First-principles data

[transition-state theory on rev-vdW-DF2//r2SCAN+rVV10] α-cristobalite SiO2(101) with 4.9 single silanols per nm², reaction O-SiH2(SiH3)* + H2O → O-SiH2(OH)* + SiH4 (co-reactant's ligand exchange; following O-H* + Si3H8 → O-SiH2(SiH3)* + SiH4; the grafted Si is bonded to one O of the surface), 1.63 nm² cell (remark: r2SCAN+rVV10 missed its lab check on barriers): base-10 logarithm of the forward reaction rate (s⁻¹ per vacant site) for the gaseous reactant at 1 Torr and 100 °C = -10.1, base-10 logarithm of the forward reaction rate (s⁻¹ per vacant site) for the gaseous reactant at 1 Torr and 200 °C = -7.8, base-10 logarithm of the forward reaction rate (s⁻¹ per vacant site) for the gaseous reactant at 1 Torr and 300 °C = -6.3, base-10 logarithm of the forward reaction rate (s⁻¹ per vacant site) for the gaseous reactant at 1 Torr and 400 °C = -5.2, log_10 k(100 °C) for barrier crossing by the adsorbed reactant (k in s⁻¹) = -7.6, log_10 k(200 °C) for barrier crossing by the adsorbed reactant (k in s⁻¹) = -3.6
[transition-state theory on RPBE//r2SCAN+rVV10] clean Si(111) (2×2) reconstructed with adatoms, reaction Si3H8(g) → SiH(SiH3)2* + H* (dissociative adsorption; SiH(SiH3)2 goes to the Si adatom and H to the Si rest atom) at an adatom and the nearest rest atom (bare Si and bare Si), lateral cell size 1.54 nm² (remark: r2SCAN+rVV10 missed its lab check on barriers): base-10 logarithm of the forward reaction rate (s⁻¹ per vacant site) for the gaseous reactant at 1 Torr and 400 °C = -5.6, base-10 logarithm of the forward reaction rate (s⁻¹ per vacant site) for the gaseous reactant at 1 Torr and 600 °C = -3.9, base-10 logarithm of the forward reaction rate (s⁻¹ per vacant site) for the gaseous reactant at 1 Torr and 800 °C = -2.8, base-10 logarithm of the forward reaction rate (s⁻¹ per vacant site) for the gaseous reactant at 1 Torr and 1000 °C = -2.1
[transition-state theory on ωB97M-V//r2SCAN+rVV10] Ge(111) with one Br on each top Ge atom, etch step (*Ge)3GeBr + H2O(g) → (*Ge)3Ge(OH) + HBr(g) (H2O replacing Br), A = 1.25 nm² per surface cell (remark: r2SCAN+rVV10 missed its lab check on barriers): log10 of the rate per vacant site in s⁻¹ for barrier crossing from the gas phase, 1 Torr and 25 °C = -19.5, log10 of the rate per vacant site in s⁻¹ for barrier crossing from the gas phase, 1 Torr and 250 °C = -10.7, log10 of the rate per vacant site in s⁻¹ for barrier crossing from the gas phase, 1 Torr and 600 °C = -5.9, base-10 logarithm of the forward rate constant in s⁻¹ at 25 °C, with the adsorbed state as the initial state = -12.6